First-principles data

Crystal	Space group	Case	Theory	Result
Ba2HOBr	P3m1	-	r2SCAN+rVV10	E_form -2.1 eV/atom
orthorhombic Sc₆Co₂Si	#71	-	DFT-r2SCAN	real permittivity ε′ at 633 nm 1.4; imaginary part of the dielectric function at 633 nm 22
tetragonal Sr₂InSi₂	#127	-	DFT-r2SCAN	DOS at EF 0.36 per eV per atom
tetragonal Sr₂RhPt₃In₄	#115	-	DFT-r2SCAN	product of resistivity and electron mean free path along the least favourable axis 27.4 ×10⁻¹⁶ Ω m²
CoPO4·H2O	C2/c	-	r2SCAN+U	EFG tensor eigenvalue Vzz for Co 11.1 ×10²¹ V/m²; Co-site field-gradient asymmetry parameter 0.78; magnitude of e²qQ/h at the Co site 113 MHz; Co NQR frequency ν_NQR (highest line) 22.6 MHz; EFG tensor eigenvalue Vzz for H 2.42 ×10²¹ V/m²; H-site field-gradient asymmetry parameter 0.07
monoclinic C₁₀H₆CdN₁₀O₆	#15	-	r2SCAN+rVV10	K/G 2.65; speed of sound (longitudinal) 3.70 km/s; speed of sound (transverse waves) 1.85 km/s; average acoustic velocity 2.08 km/s; θD 277 K; theoretical minimum κL 0.83 W/(m K)
monoclinic Zr₄PS₅	#12	-	DFT-r2SCAN	Zr–S nearest-neighbor distance 2.55 Å; Zr–P nearest-neighbor distance 2.57 Å
orthorhombic Zr₂Se	#58	-	DFT-r2SCAN	bare conduction-electron plasma energy Ep 2.17 eV; minimum unscreened plasma energy over polarizations 1.59 eV; energy of the lowest-lying plasmon 19.38 eV; solar absorptivity of the opaque material 45 %; light transmittance τv of a 10 nm layer 24 %; spectral width of the hyperbolic regime 0.00 eV
tetragonal YNi₂Ga₂	#129	-	DFT-r2SCAN	product of resistivity and electron mean free path along the least favourable axis 20.2 ×10⁻¹⁶ Ω m²
orthorhombic Nb₆CrRu₅	#65	-	DFT-r2SCAN	product of resistivity and electron mean free path along the least favourable axis 16.6 ×10⁻¹⁶ Ω m²
HfAgSi	P-6m2	-	DFT-r2SCAN	E_form -0.2 eV/atom
orthorhombic CrPaSb₂O₈	#65	-	r2SCAN+U	5s orbital population per Sb atom (occupied states) 1.2; centroid of the occupied Sb 5s PDOS (EF = 0) -8.25 eV; 5p orbital population per Sb atom (occupied states) 1.2; centroid of the occupied Sb 5p PDOS (EF = 0) -7.19 eV; 2p orbital population per O atom (occupied states) 4.9; centroid of the occupied O 2p PDOS (EF = 0) -5.36 eV
orthorhombic ZrCr₆Ge₆	#38	-	DFT-r2SCAN	bulk modulus B0 88 GPa
orthorhombic CaIrZnAl	#38	iridium-193 Mössbauer spectra	DFT-r2SCAN	mean IS (vs. metallic Ir) 1.25 mm/s
tetragonal Tl₂HgSiTe₄	#121	-	r2SCAN+rVV10	Si–Te nearest-neighbor distance 2.55 Å; Hg–Te nearest-neighbor distance 2.86 Å; Tl–Te nearest-neighbor distance 3.48 Å
monoclinic Co₂TaS₃	#11	-	r2SCAN+rVV10	average Bader charge of Co 0.42 e; average Bader charge of Ta 1.78 e; average Bader charge of S -0.87 e
triclinic Au₃AlBi	#2	-	DFT-r2SCAN	volume per atom 21 A^3/atom
monoclinic KAgHfSeS₂	#11	-	r2SCAN shifted to the HSE06 gap	static index of refraction (electronic only) 2.51; optical dielectric constant 6.32; n(589 nm) 2.77; long-wavelength birefringence 0.263; double refraction for 589 nm light 0.373; direct optical absorption onset E_onset at 1 μm⁻¹ 2.25 eV
Heusler ScCu₂Ga	#225	-	DFT-r2SCAN	elastic stiffness C11 153 GPa; elastic stiffness C12 102 GPa; elastic stiffness C44 68.2 GPa
triclinic C₂₄H₂₄N₂O₂	#2	-	DFT-HSE06	computed E_gap 1.6 eV
tetragonal Ti₃Co₂Ga	#123	-	DFT-r2SCAN	Ti 3d projected DOS at the Fermi level (states/eV per Ti atom) 0.87; Co 3d projected DOS at the Fermi level (states/eV per Co atom) 0.20; Ga 4s projected DOS at the Fermi level (states/eV per Ga atom) 0.015; Ga 4p projected DOS at the Fermi level (states/eV per Ga atom) 0.073
Rb3Nb2Br9	P63/mmc	-	r2SCAN+rVV10 shifted to the HSE06 gap	computed absorption edge offset above Eg 0.05 eV; direct optical absorption onset E_onset at 10 μm⁻¹ 1.30 eV; α at 589 nm (direct transitions only) 2.0 per μm; ideal solar conversion efficiency of a 0.5 micron thick PV cell without phonon-assisted absorption 26.1 %
trigonal AcScNpO₆	#163	-	r2SCAN+U	EFG tensor eigenvalue Vzz for O 2.23 ×10²¹ V/m²; O-site field-gradient asymmetry parameter 0.32; magnitude of e²qQ/h at the O site 1.38 MHz; O NQR frequency ν_NQR (highest line) 0.405 MHz
rhombohedral Bi₂ZnCoO₆	#146	-	r2SCAN+U	Co–O nearest-neighbor distance 1.92 Å; Zn–O nearest-neighbor distance 2.02 Å; Bi–O nearest-neighbor distance 2.25 Å